Calculated properties

With DFT-r2SCAN, we obtain for a Ga atom (with a share of the trapped electrons; neighbours O at 1.92, 1.95 and 1.96 Å; nearest metal Zn at 2.43 Å; 3.13 Å from the defect) at interstitial H (charge -1; as a hydroxyl; nearest metals Ga at 2.3 Å, Ga at 2.4 Å, Ga at 2.6 Å, Zn at 2.7 Å and Ga at 3.1 Å) in amorphous Ga-Zn oxide (Ga:Zn = 5:1) (remark: such values missed their lab check; a learned potential made the glass; metals trap two of the electrons) a ⁷¹Ga quadrupolar coupling constant C_Q of -21.6 MHz and an asymmetry parameter η of the electric field gradient tensor of 0.25.
Calculations on a Ga atom (bonded to 6 O; 3.75 Å from the defect) at an O vacancy holding one H (charge -1; as H on metal; the missing O was bonded to 3 Ga; nearest metals Ga at 1.7 Å, Ga at 1.9 Å, Ga at 2.1 Å, Ga at 3.1 Å and Ga at 3.3 Å) in amorphous Ga2O3 with DFT-r2SCAN (remark: such values missed their lab check; a learned potential made the glass; metals trap two of the electrons; includes a lasting rearrangement of the glass; the sign means little, as η is near 1) yield a ⁷¹Ga quadrupolar coupling constant C_Q of 6.6 MHz and an asymmetry parameter η of the electric field gradient tensor of 0.97.
Calculations on a Ga atom (bonded to 4 O at 1.83 to 1.89 Å) in a-In-Ga-O (cation ratio In:Ga = 1:5) (no defects, quench #8) with HSE06 on r2SCAN geometries (remark: such values missed their lab check; a learned potential made the glass) yield a ⁷¹Ga quadrupolar coupling constant C_Q of 30.1 MHz.
Calculations on a Ga atom (neighbours O at 1.84, 1.87 and 1.93 Å; H at 1.58 Å; nearest metal In at 3.05 Å; 1.58 Å from the defect) at an O vacancy holding one H (charge +1; as H on metal; the missing O was bonded to 1 In, 2 Ga and 1 Zn; nearest metals Ga at 1.8 Å, In at 2.3 Å, Ga at 2.8 Å, Zn at 2.9 Å and Zn at 3.2 Å) in a-In–Ga–Zn–O with cation ratio In:Ga:Zn = 1:4:1 with LAK on r2SCAN geometries (remark: such values missed their lab check; a learned potential made the glass) yield a ⁷¹Ga quadrupolar coupling constant C_Q of -17.4 MHz and an asymmetry parameter η of the electric field gradient tensor of 0.87.